When NbV3S10 [Pm] is calculated with r2SCAN+D3(BJ), the avg. NN distance (V) is 2.023 angstrom and the avg. NN distance (Nb) is 2.173 angstrom.